Simulation summary

| Formula | System | Method | Remark | Result |
|---|---|---|---|---|
| gaseous SeOF | name: fluorooxoselenium | binary-encounter-Bethe (BEB) theory on G0W0 levels//ωB97X-D3(BJ) | this method missed its lab check | maximum total electron ionization cross section σ_max 6.14 Å² |
| gaseous TaEtCl2 | name: dichloro(ethyl)tantalum | binary-encounter-Bethe (BEB) theory on G0W0 levels//ωB97X-D3(BJ) | not checked against measurements; a ground state's spin is unsure | maximum total electron ionization cross section σ_max 18.7 Å²; electron ionization (EI) cross-section peak energy 67 eV |
| gaseous ZrCl2(OEt) | name: dichloro(ethoxo)zirconium | binary-encounter-Bethe (BEB) theory on G0W0 levels//ωB97X-D3(BJ) | not checked against measurements | maximum total electron ionization cross section σ_max 19.1 Å²; electron ionization (EI) cross-section peak energy 72 eV |
| gaseous WOCl | name: chlorooxotungsten | binary-encounter-Bethe (BEB) theory on G0W0 levels//ωB97X-D3(BJ) | not checked against measurements | maximum total electron ionization cross section σ_max 10.1 Å²; electron ionization (EI) cross-section peak energy 74 eV |
| gaseous SeH(vinyl) | name: hydrido(vinyl)selenium | binary-encounter-Bethe (BEB) theory on Hartree-Fock orbitals with an ωB97M-V threshold | this method missed its lab check | maximum total electron ionization cross section σ_max 9.33 Å² |
| gaseous GeMeEt | name: ethyl(methyl)germanium | binary-encounter-Bethe (BEB) theory on G0W0 levels//ωB97X-D3(BJ) | this method missed its lab check | maximum total electron ionization cross section σ_max 13.7 Å² |
| gaseous InH(NMe2)2 | name: bis(dimethylamido)hydridoindium | binary-encounter-Bethe (BEB) theory on G0W0 levels//ωB97X-D3(BJ) | this method missed its lab check | maximum total electron ionization cross section σ_max 22.6 Å² |
| gaseous In(OH) | name: hydroxoindium | binary-encounter-Bethe (BEB) theory on G0W0 levels//ωB97X-D3(BJ) | this method missed its lab check | maximum total electron ionization cross section σ_max 6.77 Å² |
| gaseous MoCpCl(CO)2 | name: dicarbonylchloro(cyclopentadienyl)molybdenum | binary-encounter-Bethe (BEB) theory on G0W0 levels//ωB97X-D3(BJ) | not checked against measurements; a ground state's spin is unsure | maximum total electron ionization cross section σ_max 26.9 Å²; electron ionization (EI) cross-section peak energy 75 eV |
| gaseous SiH3(nBu) | name: butylsilane | binary-encounter-Bethe (BEB) theory on G0W0 levels//ωB97X-D3(BJ) | this method missed its lab check | maximum total electron ionization cross section σ_max 16.3 Å² |
| gaseous SiFI2 | name: fluorodiiodosilyl radical | binary-encounter-Bethe (BEB) theory on Hartree-Fock orbitals with an ωB97M-V threshold | this method missed its lab check | maximum total electron ionization cross section σ_max 13.5 Å² |
| gaseous RuCl2(NH2) | name: amidodichlororuthenium | binary-encounter-Bethe (BEB) theory on G0W0 levels//ωB97X-D3(BJ) | not checked against measurements | maximum total electron ionization cross section σ_max 15.9 Å²; electron ionization (EI) cross-section peak energy 72 eV |
| gaseous C4H2 | name: butadiyne | binary-encounter-Bethe (BEB) theory on G0W0 levels//ωB97X-D3(BJ) | this method missed its lab check | maximum total electron ionization cross section σ_max 8.30 Å² |